{"formula": "intermetallic YNi₄Cu", "sg": "F4̄3m, no. 216", "xc": "LDA", "N(E) within ~0.2 eV of EF [states/eV per atom]": 1.031}
{"formula": "intermetallic CaMgAl₄", "sg": "F4̄3m, no. 216", "xc": "PET-OMAD-S (machine-learned potential)", "remark": "without LO-TO splitting", "maximum zone-center phonon frequency (no LO-TO splitting) [cm-1]": 389}
{"formula": "strontium bismuth chloride (Sr₂BiCl)", "sg": "R3̄m, no. 166", "xc": "AM05", "elastic constant C13 [GPa]": 18.39, "elastic constant C33 [GPa]": 24.32, "elastic constant C44 [GPa]": 17.45, "Poisson's ratio (Voigt–Reuss–Hill average)": 0.276, "longitudinal wave velocity of the polycrystalline aggregate [km/s]": 2.916, "transverse acoustic velocity vT in polycrystalline form [km/s]": 1.622}
{"formula": "trirutile MgBi₂O₆", "case": "ε_biax = -1% in the (001) plane", "xc": "PBEsol", "remark": "doubtful", "lowest zone-center optical phonon frequency (negative if imaginary) [cm-1]": 59.83}
{"formula": "NbTi5C6", "sg": "P-3m1", "case": "-1.5% uniaxial strain along [0001]", "xc": "r²SCAN", "remark": "without LO-TO splitting", "maximum zone-center phonon frequency (no LO-TO splitting) [cm-1]": 742}
{"formula": "Sn₂PbS₂I₂", "sg": "C2/m, no. 12", "xc": "HISS", "average volume per atom [Å3/atom]": 36}
{"formula": "AlBAsSb", "sg": "R3m, no. 160", "xc": "SevenNet-0 (machine-learned potential)", "remark": "doubtful: it relaxed to a cell whose proportions differ from the given one's by over 8%", "formation enthalpy [eV per atom]": 0.2}
{"formula": "ordered InP₀.₅Sb₀.₅", "sg": "Pmc2₁, no. 26", "xc": "HSE06", "calculated electronic band gap [eV]": 0.5}
{"formula": "francium lithium mercury telluride (FrLiHgTe₂)", "sg": "I4̄m2, no. 119", "xc": "DD-r2SCANH", "calculated electronic band gap [eV]": 1.7}
{"formula": "Co2ZrGe2", "sg": "I4/mmm", "xc": "r2SCAN-L", "N(E) within ~0.2 eV of EF [states/eV per atom]": 0.606}
{"formula": "indium silicide (InSi₂)", "sg": "R3̄m, no. 166", "xc": "HSE12s", "N(E) within ~0.2 eV of EF [states/eV per atom]": 0.224, "Fermi-surface average of vF [10⁵ m/s]": 13.43}
{"formula": "lithium yttrium arsenide (Li₃YAs₂)", "sg": "P3̄m1, no. 164", "xc": "HSE06", "remark": "without LO-TO splitting", "maximum zone-center phonon frequency (no LO-TO splitting) [cm-1]": 448}
{"formula": "cesium potassium sodium selenide (CsKNa₂Se₂)", "sg": "P4mm, no. 99", "xc": "PET-OMat-S (machine-learned potential)", "formation enthalpy [eV per atom]": -1.1}
{"formula": "Y₂PTe", "sg": "R3̄m, no. 166", "xc": "r²SCAN", "N(E) within ~0.2 eV of EF [states/eV per atom]": 0.367, "Fermi-surface average of vF [10⁵ m/s]": 6.025, "polarization-averaged intraband plasma energy [eV]": 3.881, "Drude ħω_p (ab-plane component) [eV]": 4.378, "c-axis Drude plasma frequency [eV]": 2.617, "direction-averaged ρλ [10⁻¹⁶ Ω m²]": 20.87}
{"formula": "intermetallic Ni₃Au₃Pd₂", "sg": "C222, no. 21", "xc": "r2SCAN+rVV10", "N(E) within ~0.4 eV of EF [states/eV per atom]": 0.801, "spin polarization ratio near the Fermi energy [%]": -63.71, "largest on-site spin moment [Bohr magnetons]": 0.929, "excess enthalpy over a mechanical mixture of I4/mmm Ni₃Pd and I4/mmm Au₃Pd [meV/atom]": 95.18}
{"formula": "silver copper tantalum telluride (Ag₂CuTaTe₄)", "sg": "P4̄2m, no. 111", "case": "at a pressure of 6 GPa", "xc": "r2SCANh", "calculated direct band gap [eV]": 2.004}
{"formula": "hafnium magnesium nitride (Hf₂MgN)", "sg": "Cmcm, no. 63", "xc": "optB86b-vdW", "N(E) within ~0.2 eV of EF [states/eV per atom]": 0.523}
{"formula": "ZrNbRuN3", "sg": "P6322", "xc": "PBEsol", "bulk modulus B [GPa]": 287}
{"formula": "In₂B₅N₄As₃", "sg": "Cm, no. 8", "xc": "PBEsol", "formation enthalpy [eV per atom]": -0.1}
{"formula": "silver copper bromide (AgCu₂Br₄)", "sg": "I4̄, no. 82", "xc": "r²SCAN", "lowest zone-center optical phonon frequency (negative if imaginary) [cm-1]": 37.37}
{"formula": "intermetallic Hf₂V₃Pt", "sg": "R3̄m, no. 166", "xc": "r²SCAN", "N(E) within ~0.2 eV of EF [states/eV per atom]": 0.776}
{"formula": "Mg2ScSn", "sg": "P4/mmm", "xc": "PBEsol", "direction-averaged ρλ [10⁻¹⁶ Ω m²]": 16.61, "in-plane ρλ product [10⁻¹⁶ Ω m²]": 15.94, "ρλ along the c-axis [10⁻¹⁶ Ω m²]": 18.14, "Poisson's ratio (Voigt–Reuss–Hill average)": 0.202, "longitudinal wave velocity of the polycrystalline aggregate [km/s]": 5.380, "transverse acoustic velocity vT in polycrystalline form [km/s]": 3.287}
{"formula": "Ca4NBiTe", "sg": "Cmcm", "xc": "r2SCAN+rVV10", "average volume per atom [Å3/atom]": 26}
{"formula": "Mg₄HgSTe₄", "sg": "R3m, no. 160", "xc": "HSE06", "formation enthalpy [eV per atom]": -0.9}